| formula | symmetry | method | result |
|---|---|---|---|
| CaSe | P63/mmc | the study of doping limits (r²SCAN, against HSE06's band edges) | p-type doping limit above the VBM -0.45 eV; depth of the n-type pinning level below the bottom of the conduction band -0.96 eV; larger of the n-type and p-type doping limits -0.45 eV |
| Cd2SnGeN4 | Pmn21 | the study of doping limits (r²SCAN, against HSE06's band edges) | p-type doping limit above the VBM 1.14 eV; depth of the n-type pinning level below the bottom of the conduction band -1.66 eV |
| Ca2TiO4 | Pbca | the study of doping limits (r²SCAN, against HSE06's band edges) | p-type doping limit above the VBM 1.43 eV; depth of the n-type pinning level below the bottom of the conduction band -0.99 eV |
| SiSe2 | C2/c | the study of doping limits (r²SCAN+rVV10, against HSE06's band edges) | p-type doping limit above the VBM -0.93 eV; depth of the n-type pinning level below the bottom of the conduction band -0.56 eV |
| Sr7PbO8 | Fm-3m | the study of doping limits (r²SCAN+rVV10, against HSE06's band edges) | p-type doping limit above the VBM 0.38 eV; depth of the n-type pinning level below the bottom of the conduction band 1.65 eV |
| chalcopyrite-type CuPN2 | - | the study of doping limits (r²SCAN, against HSE06's band edges) | p-type doping limit above the VBM -1.37 eV; depth of the n-type pinning level below the bottom of the conduction band 2.32 eV |
| Mg2W3O8 | P63mc | the study of doping limits (r²SCAN, against HSE06's band edges) | p-type doping limit above the VBM 0.18 eV; depth of the n-type pinning level below the bottom of the conduction band 0.12 eV; min(n-type doping limit below CBM, p-type doping limit above VBM) 0.12 eV |
| Y2MgSe4 | Fd-3m | the study of doping limits (r²SCAN, against HSE06's band edges) | p-type doping limit above the VBM 0.26 eV; depth of the n-type pinning level below the bottom of the conduction band -0.74 eV; larger of the n-type and p-type doping limits 0.26 eV |
| InGa2Al3As6 | C222 | the study of doping limits (r²SCAN, against HSE06's band edges) | p-type doping limit above the VBM -0.44 eV; depth of the n-type pinning level below the bottom of the conduction band -0.27 eV |
| K6PdAs2 | R-3m | the study of doping limits (r²SCAN+rVV10, against HSE06's band edges) | p-type doping limit above the VBM -0.14 eV |
| In4SbAsP2 | I-42m | the study of doping limits (r²SCAN+rVV10, against HSE06's band edges) | p-type doping limit above the VBM -0.55 eV; depth of the n-type pinning level below the bottom of the conduction band -0.98 eV |
| Se2S | C2 | the study of doping limits (r²SCAN+rVV10, against HSE06's band edges) | p-type doping limit above the VBM -0.49 eV |
| Cd4Al6O13 | I-43m | the study of doping limits (r²SCAN, against HSE06's band edges) | p-type doping limit above the VBM 1.43 eV; depth of the n-type pinning level below the bottom of the conduction band -1.20 eV |
| Ga2SbS2 | P-3 | the study of doping limits (r²SCAN+rVV10, against HSE06's band edges) | p-type doping limit above the VBM -0.80 eV |
| LiLa2NbO6 | P21/c | the study of doping limits (r²SCAN, against HSE06's band edges) | p-type doping limit above the VBM 1.70 eV; depth of the n-type pinning level below the bottom of the conduction band 0.81 eV |
| MgHg2Te3 | P3m1 | the study of doping limits (r²SCAN+rVV10, against HSE06's band edges) | p-type doping limit above the VBM -0.09 eV; depth of the n-type pinning level below the bottom of the conduction band -0.41 eV |